compound, symmetry, functional, Debye temperature (elastic) [K]
NbAu, P4/mmm, HSE06, 306.7
CsRb2Au3Sb2, No. 166, PBEsol, 118.8